{"compound": "Hf2Ge2PI", "space_group": "P4mm", "method": "r2SCAN", "remark": "doubtful", "density of states N(E) averaged over approximately EF ± 0.2 eV [states/eV per atom]": 0.138}
{"compound": "hafnium zirconium nitride HfZr2N3", "space_group": "P2/m, monoclinic", "system": "under biaxial strain of +1.5% in the (001) plane", "method": "r2SCAN", "calculated bandgap energy [eV]": 0.00}
{"compound": "cadmium zinc sulfide CdZn3S4", "space_group": "P3m1, trigonal", "system": "under biaxial strain of +1% in the (0001) plane", "method": "TPSS", "electron effective mass m* [mₑ]": 0.17}
{"compound": "scandium aluminum indium oxide ScAlIn2O6", "space_group": "R3, rhombohedral", "system": "uniaxial strain ε = -4.5% along [0001]", "method": "PBEsol0", "calculated direct band gap [eV]": 4.845}
{"compound": "rubidium platinum palladium carbide Rb4PtPdC4", "space_group": "P-3m1, trigonal", "system": "under biaxial strain of -3% in the (0001) plane", "method": "PET-MAD-S 1.6 (machine-learned potential)", "E_strained − E_unstrained [meV/atom]": 10.57, "average in-plane stress (tensile positive) [GPa]": -2.346}
{"compound": "cadmium zirconate", "space_group": "Pm-3m, cubic", "method": "PBEsol", "formation enthalpy [eV per atom]": -2.15}
{"compound": "Pt6Ge2Si", "space_group": "P-62m", "system": "+1% uniaxial strain along [1-100]", "method": "LDA", "avg. transverse strain εT [%]": -0.449}
{"compound": "potassium lanthanum tin oxide KLaSn2O6", "space_group": "P4/mmm, tetragonal", "method": "HSE06", "calculated bandgap energy [eV]": 3.15}
{"compound": "MoTe4Br", "system": "2D slab", "method": "r2SCAN", "remark": "without LO-TO splitting", "maximum zone-center phonon frequency (no LO-TO splitting) [cm-1]": 279}
{"compound": "B2 CoFe", "system": "5 GPa", "measured": "CoFe (Pm-3m) at ambient pressure: ordered moment 2.9 μB (for Fe)", "method": "PBEsol", "density of states N(E) averaged over approximately EF ± 0.2 eV [states/eV per atom]": 0.739, "mean magnitude of the group velocity on the Fermi surface [10⁵ m/s]": 3.793, "electron spin polarization in an energy window around EF [%]": -57.05, "max. atomic spin moment ms [μB]": 2.716}
{"compound": "barium tin sulfide Ba3SnS5", "space_group": "I4/mcm, tetragonal", "system": "+3% biaxial (001) strain at constant perpendicular cell length", "method": "HSE06@PBE", "calculated direct band gap [eV]": 2.716}
{"compound": "tantalum molybdenum oxide Ta3MoO6", "space_group": "R3, rhombohedral", "method": "LDA", "remark": "doubtful: it includes the strain energy of another functional's geometry", "formation enthalpy [eV per atom]": -2.42}
{"compound": "intermetallic W3Nb2", "space_group": "I4/mmm, tetragonal", "method": "PBEsol", "bulk modulus K [GPa]": 263}
{"compound": "tungsten molybdenum nitride W3Mo5N8", "space_group": "P3m1, trigonal", "system": "under biaxial strain of +2% in the (0001) plane", "method": "PBE", "lattice constant a [Å]": 5.861, "c-axis lattice parameter [Å]": 5.624, "density ρ [g/cc]": 11.35, "average nearest-neighbor distance [Å]": 2.169, "minimum first-shell coordination distance d_min of N [Å]": 2.157, "largest N–ligand distance in the first coordination shell [Å]": 2.266}
{"compound": "GeSiC2", "space_group": "P-6m2, hexagonal", "method": "LDA", "calculated direct band gap [eV]": 1.584}
{"compound": "aluminum gallium phosphide AlGaP2", "space_group": "P-4m2, tetragonal", "system": "uniaxial strain ∥ [110]: -2.25%, transverse dimensions constant", "method": "GFN1-xTB (tight binding)", "remark": "without LO-TO splitting", "maximum zone-center phonon frequency (no LO-TO splitting) [cm-1]": 386}